First-principles data

RPBE on r2SCAN geometries gives interstitial Mn (Mnᵢ) diffusion in MoSi₂ in I4/mmm, no. 139 (remark: not checked against measurements; a lower path may be missing) an activation energy for migration within the (001) plane of 2.01 eV. PBEsol on r2SCAN geometries gives vacancy-assisted Cr migration in V₂N in P3̄1m, no. 162 (on V's site, paired with a vacancy of V) (remark: not checked against measurements; activation energies built on it missed their lab check) an activation energy for migration within the (001) plane of 2.84 eV, an upper bound on the barrier to 3D long-range migration, Em of 3.01 eV and a maximum saddle-point energy of the dopant-moving jumps, with the lowest dopant–vacancy pair as zero of 2.84 eV. PBEsol on r2SCAN geometries gives Sn migration by the vacancy mechanism in Ti2AlN in P63/mmc (on Al's site, paired with a vacancy of Al) (remark: not checked against measurements; activation energies built on it missed their lab check) an activation energy for migration within the (001) plane of 0.75 eV and a maximum saddle-point energy of the dopant-moving jumps, with the lowest dopant–vacancy pair as zero of 0.62 eV. RPBE on r2SCAN geometries predicts that Pt migration by the vacancy mechanism in WC in P-6m2 (on C's site, paired with a vacancy of C) (remark: not checked against measurements; an upper bound; activation energies built on it missed their lab check) has an activation energy for migration within the (001) plane of 3.81 eV, an upper bound on the barrier to 3D long-range migration, Em of 4.65 eV and a maximum saddle-point energy of the dopant-moving jumps, with the lowest dopant–vacancy pair as zero of 1.63 eV. optB86b-vdW on r2SCAN geometries gives vacancy-assisted Pd migration in Ni₃Si in Pm3̄m, no. 221 (on Ni's site, paired with a vacancy of Ni) (remark: not checked against measurements; an upper bound; activation energies built on it missed their lab check) a migration energy for three-dimensional diffusion of 1.12 eV and a maximum saddle-point energy of the dopant-moving jumps, with the lowest dopant–vacancy pair as zero of 0.76 eV. RPBE on r2SCAN geometries gives Ir migration by the interstitial mechanism in Pd2Si in P-62m (remark: not checked against measurements; the whole cell distorts, so it may depend on the cell's size) an activation energy for migration within the (001) plane of 2.12 eV, a migration energy for three-dimensional diffusion of 2.77 eV, a formation energy of the highest transition state for Ir migration, referenced to bulk Ir of 2.57 eV and a diffusion barrier between interstitial sites, excluding paths that rest on a host atom's site of 2.70 eV. RPBE on r2SCAN geometries predicts that Fe migration by the interstitial mechanism in Zr in P63/mmc (remark: not checked against measurements; activation energies built on it missed their lab check) has a migration energy along [001] of 0.34 eV and a migration energy for three-dimensional diffusion of 0.36 eV. PBEsol on r2SCAN geometries predicts that vacancy-assisted Fe migration in HfB₂ in P6/mmm, no. 191 (on Hf's site, paired with a vacancy of Hf) (remark: not checked against measurements; an upper bound; activation energies built on it missed their lab check) has an activation energy for migration within the (001) plane of 5.11 eV and a maximum saddle-point energy of the dopant-moving jumps, with the lowest dopant–vacancy pair as zero of 2.24 eV. RPBE on r2SCAN geometries gives In migration by the interstitial mechanism in TiB2 in P6/mmm (remark: not checked against measurements) an activation energy for migration within the (001) plane of 3.43 eV, an upper bound on the barrier to 3D long-range migration, Em of 3.73 eV, an energy of the true interstitial relative to the lowest-energy configuration, in which it occupies a host site of 3.15 eV and a diffusion barrier between interstitial sites, excluding paths that rest on a host atom's site of 0.28 eV. optB86b-vdW on r2SCAN geometries predicts that interstitial In (Inᵢ) diffusion in MoN in Pnma, no. 62 (axes b < c < a) (remark: not checked against measurements; the perfect host can distort, which makes this less sure) has a migration energy along [010] of 2.88 eV, an upper bound on the barrier to 3D long-range migration, Em of 3.02 eV, a formation energy of the highest transition state for In migration, referenced to bulk In of 13.82 eV, an energy of the true interstitial relative to the lowest-energy configuration, in which it occupies a host site of 2.66 eV and a diffusion barrier between interstitial sites, excluding paths that rest on a host atom's site of 0.85 eV. r²SCAN predicts that vacancy-assisted K migration in OsAl in Pm3̄m, no. 221 (on Al's site, paired with a vacancy of Al) (remark: not checked against measurements; activation energies built on it missed their lab check) has a migration energy for three-dimensional diffusion of 4.35 eV and a maximum saddle-point energy of the dopant-moving jumps, with the lowest dopant–vacancy pair as zero of 4.35 eV. PBEsol predicts that interstitial Pd (Pdᵢ) diffusion in HfSiO₄ in I4₁/amd, no. 141 (path: the lowest for long-range travel along one line, charge +2) (remark: not checked against measurements) has a migration energy ΔEm of 0.84 eV, a migration volume ΔVm = ∂Em/∂P of 0.1 Å^3, a ∂Em/∂ε_biax in the (001) plane, tensile strain positive of -31 meV/% and a strain derivative of the migration barrier for uniaxial stress along [100] (tensile strain positive) of -15 meV/%. RPBE predicts that diffusion of the interstitial C in bulk RuAl (remark: the same calculation in r2SCAN missed its lab check) has an activation barrier for migration of 1.55 eV. PBEsol gives interstitial Ga (Gaᵢ) diffusion in wurtzite BeO in P6₃mc, no. 186 (path: the lowest for long-range travel within one plane, charge +1) (remark: not checked against measurements) a migration energy ΔEm of 1.34 eV. r²SCAN predicts that interstitial Cd (Cdᵢ) diffusion in TiSi₂ in Fddd, no. 70 (axes a < b < c) (remark: not checked against measurements) has a migration energy along [100] of 0.93 eV, a migration energy for three-dimensional diffusion of 1.11 eV and a formation energy of the highest transition state for Cd migration, referenced to bulk Cd of 5.30 eV. r²SCAN predicts that vacancy-assisted Li migration in Au in Fm3̄m, no. 225 (on Au's site, paired with a vacancy of Au) (remark: not checked against measurements) has a migration energy for three-dimensional diffusion of 0.53 eV, a maximum saddle-point energy of the dopant-moving jumps, with the lowest dopant–vacancy pair as zero of 0.36 eV and an Eb(solute–vacancy), with Eb > 0 for attraction of -0.02 eV. PBEsol predicts that boundary diffusion of the substitutional-Mn/Al-site-vacancy pair along the Σ3 (112) symmetric tilt boundary with [11̄0] tilt axis in CsCl-type IrAl (remark: not checked against measurements) has a migration barrier along [11̄0] of 2.45 eV, a migration barrier along [111̄] of 3.48 eV, a minimum migration barrier over directions, relative to the bulk value of -0.67 eV and a migration barrier in the easiest direction minus the bulk's, plus the segregation energy of -0.24 eV. optB86b-vdW on r2SCAN geometries predicts that interstitial Zr (Zrᵢ) diffusion in WN in Pm3̄m, no. 221 (remark: not checked against measurements; a lower path may be missing) has a migration energy for three-dimensional diffusion of 6.32 eV and a formation energy of the highest transition state for Zr migration, referenced to bulk Zr of 4.82 eV. RPBE on r2SCAN geometries gives vacancy-assisted Y migration in Ru₂Al₃ in I4/mmm, no. 139 (on Ru's site, paired with a vacancy of Ru) (remark: not checked against measurements; an upper bound; activation energies built on it missed their lab check) an activation energy for migration within the (001) plane of 3.23 eV, an upper bound on the barrier to 3D long-range migration, Em of 6.55 eV and a maximum saddle-point energy of the dopant-moving jumps, with the lowest dopant–vacancy pair as zero of 3.20 eV. r²SCAN predicts that interstitial N (Nᵢ) diffusion in CaF₂ in Fm3̄m, no. 225 (path: the lowest for long-range travel, charge -1) (remark: not checked against measurements) has a migration energy ΔEm of 0.58 eV. RPBE predicts that diffusion of the pair of substitutional Al and a vacancy on Si sites along the coincidence interface of tetragonal WSi2(110) with Ti-terminated TiN(111) (matched at 4:9 surface cells, rotated by 0.2°, TiN strained by 1.2% and 0.4%) (remark: the same calculation in r2SCAN missed its lab check; an idealized interface) has a migration barrier along [1̄11] of 1.92 eV, a migration energy barrier for the in-plane direction perpendicular to [1̄11] of 1.92 eV, a minimum migration barrier over directions, relative to the bulk value of 1.30 eV and a migration barrier in the easiest direction minus the bulk's, plus the segregation energy of 0.95 eV. PBEsol on r2SCAN geometries predicts that W migration by the vacancy mechanism in Ni2Si in Pnma (on Ni's site, paired with a vacancy of Ni, axes b < a < c) (remark: not checked against measurements; activation energies built on it missed their lab check) has a migration energy along [010] of 1.83 eV, an upper bound on the barrier to 3D long-range migration, Em of 2.34 eV and a maximum saddle-point energy of the dopant-moving jumps, with the lowest dopant–vacancy pair as zero of 1.68 eV. RPBE on r2SCAN geometries predicts that Cr migration by the interstitial mechanism in W2C in P-31m (remark: not checked against measurements) has an activation energy for migration within the (001) plane of 1.08 eV, a migration energy for three-dimensional diffusion of 1.63 eV and a formation energy of the highest transition state for Cr migration, referenced to bulk Cr of 5.20 eV. r²SCAN gives boundary diffusion of the substitutional-Pt/Ni-site-vacancy pair along the Σ3 (111) symmetric tilt boundary with [11̄0] tilt axis in CsCl-type NiAl (remark: not checked against measurements; a lower path may exist) a migration barrier along [11̄0] of 2.72 eV, a migration barrier along [112̄] of 2.72 eV, a minimum migration barrier over directions, relative to the bulk value of -0.34 eV and a migration barrier in the easiest direction minus the bulk's, plus the segregation energy of -0.80 eV. HSE06 gives Ca migration by the interstitial mechanism in Si2N2O in Cmc21 (path: the lowest for long-range travel along one line, charge +2) (remark: not checked against measurements) a migration energy ΔEm of 1.01 eV, a migration volume ΔVm = ∂Em/∂P of 2.9 Å^3, a ∂Em/∂ε_biax in the (001) plane, tensile strain positive of -36 meV/% and a strain derivative of the migration barrier for uniaxial stress along [100] (tensile strain positive) of 26 meV/%. r²SCAN gives diffusion of the pair of substitutional Si and a vacancy on Ta sites along the (11-21) twin boundary in WC-type TaN (remark: not checked against measurements) a migration barrier along [11̄00] of 3.06 eV and a migration barrier along [112̄6̄] of 3.06 eV. PBEsol gives interstitial S (Sᵢ) diffusion in AlAs (path: the lowest for long-range travel, charge 0) (remark: not checked against measurements) a migration energy ΔEm of 0.77 eV, a migration volume ΔVm = ∂Em/∂P of 3.0 Å^3, a minimum ∂Em/∂ε_biax over orientations, (001) plane, tensile strain positive of -39 meV/%, a biaxial strain sensitivity of the activation energy for migration, (001) plane, tension positive, signed maximum over orientations of 37 meV/%, a (∂Em/∂ε)_min over orientations, uniaxial stress along [110], tension positive of -23 meV/% and a maximum strain derivative of the migration barrier over orientations, uniaxial stress along [110] (tensile strain positive) of 59 meV/%. PBEsol on r2SCAN geometries predicts that Bi migration by the vacancy mechanism in Ti2AlC in P63/mmc (on Al's site, paired with a vacancy of Al) (remark: not checked against measurements; activation energies built on it missed their lab check) has an activation energy for migration within the (001) plane of 0.88 eV and a maximum saddle-point energy of the dopant-moving jumps, with the lowest dopant–vacancy pair as zero of 0.79 eV. PBEsol gives diffusion of the O self-interstitial along the (-101) twin boundary in monoclinic HfO2 (charge -2) (remark: the same calculation in r2SCAN missed its lab check; no finite-size charge correction; may depend on the cell's width) a migration barrier along [010] of 1.61 eV and a minimum migration barrier over directions, relative to the bulk value of 0.87 eV. optB86b-vdW on r2SCAN geometries gives vacancy-assisted Pt migration in Ta₂N in P3̄1m, no. 162 (on Ta's site, paired with a vacancy of Ta) (remark: not checked against measurements; activation energies built on it missed their lab check) a migration energy along [001] of 3.54 eV, an upper bound on the barrier to 3D long-range migration, Em of 3.84 eV and a maximum saddle-point energy of the dopant-moving jumps, with the lowest dopant–vacancy pair as zero of 1.82 eV. RPBE on r2SCAN geometries gives vacancy-assisted Co migration in NbSi₂ in P6₂22, no. 180 (on Si's site, paired with a vacancy of Si) (remark: not checked against measurements; activation energies built on it missed their lab check) a migration energy along [001] of 0.78 eV, an upper bound on the barrier to 3D long-range migration, Em of 1.10 eV and a maximum saddle-point energy of the dopant-moving jumps, with the lowest dopant–vacancy pair as zero of 0.78 eV. HSE06 gives the Zr–vacancy pair moving on the Y sublattice in cubic Y₂O₃ (path: the lowest for long-range travel, charge -2) (remark: not checked against measurements) a migration energy ΔEm of 3.40 eV.